Calculated properties

Crystal  Symmetry  Functional  Real part of the dielectric constant at a wavelength of 633 nm  ε″(633 nm)
Pd9 Sc2 Ti1  P4/mmm, no. 123  DFT-r2SCAN  6.5  34
In1 Ru4 Sc3  R3̄m, no. 166  DFT-r2SCAN  1.7  8.2
C4 La3 Rh1  C2/m, no. 12  DFT-r2SCAN  -2.7  9.1
Fe1 Ga2 Rh3  P3̄m1, no. 164  DFT-r2SCAN  14  20
Ge3 Ta3 Ti2  P6₃/mcm, no. 193  DFT-r2SCAN  11  21
Ga1 La2 Ru2  C2/c, no. 15  DFT-r2SCAN  5.8  28
Ag1 N1 Zr2  Cmcm, no. 63  DFT-r2SCAN  -2.9  18
Au2 Ga2 Hf1 Sc1  P6̄m2, no. 187  DFT-r2SCAN  3.4  24